First-principles data

RPBE//rev-vdW-DF2 gives MoO3 adsorbed on Mo(321) (simulation cell of 1.11 nm² in the surface plane) (remark: not checked against measurements; at best metastable in rev-vdW-DF2; lies above a mixture of thinner and denser layers in rev-vdW-DF2) an average chemisorption or physisorption energy per adsorbate at 1.8 per nm², negative if bound of -5.50 eV and an average chemisorption or physisorption energy per adsorbate at 2.7 per nm², negative if bound of -5.64 eV.
RPBE//rev-vdW-DF2 gives surface-bound AlCl on the mixed Al/Ru-terminated (110) plane of RuAl (simulation cell of 1.01 nm² in the surface plane) (remark: not checked against measurements; at best metastable in rev-vdW-DF2; a forced packing, past saturation) an average chemisorption or physisorption energy per adsorbate at 12.8 per nm², negative if bound of -1.53 eV.
rev-vdW-DF2 predicts that CO adsorbed on Rh(100) (simulation cell of 1.16 nm² in the surface plane) (remark: a forced packing, past saturation; lies above a mixture of thinner and denser layers in rev-vdW-DF2) has an average chemisorption or physisorption energy per adsorbate at 14.6 per nm², negative if bound of -1.57 eV.
rev-vdW-DF2 gives the AlF adlayer on the Al-terminated NiAl(100) surface (simulation cell of 1.0 nm² in the surface plane) (remark: not checked against measurements; lies above a mixture of thinner and denser layers in rev-vdW-DF2) an average chemisorption or physisorption energy per adsorbate at 6.0 per nm², negative if bound of -2.20 eV.